crystal  symmetry  system  functional  remark  result  expt.
theta-CuGa2  -  (001) facet, t_film = 5.8 Å  PW91  -  WF 4.42 eV  -
HfZrBr8  P2  neutral Br vacancy (site 4 of 4), 30-atom cell  r²SCAN  -  computed largest energy gap near the Fermi level 2.242 eV; computed HOMO-LUMO gap 0.514 eV  -
TiNiSi2  Pmn21  (100) surface, 7.6 Å film  vdW-DF-cx  -  density of states within about 0.2 eV of the Fermi energy 0.469 states/eV per atom  -
Ru2Ir5Co5  P3m1  Pt substituting for Ru (next to 6 Co and 6 Ru), 25% Pt  GGA-PBEsol  -  density of states within about 0.4 eV of the Fermi energy 1.152 states/eV per atom; spin polarization near EF -6.23 %; cell spin magnetic moment 15.74 μB; largest single-site spin moment (m_max) 1.849 μB  -
B1 quicklime  -  (110) facet, t_film = 13.3 Å  MACE-MPA-0+D3(BJ) (machine-learned potential)  -  surface energy σ 1.85 J m⁻²  CaO (Fm-3m): mean surface energy 1.3 J/m²
C40 CrSi2  P6222  (0001) surface, 6.4 Å film  GGA-PBE  doubtful  surface energy σ 1.88 J m⁻²  -
CoNiGeSi  Pmn21  (010) surface, 15.9 Å film  LDA  doubtful: it includes the strain energy of another functional's geometry  surface energy σ 2.65 J m⁻²  -
CaGeSi  R3m  (11-20) facet, t_film = 5.9 Å  r²SCAN  -  WF 3.64 eV  -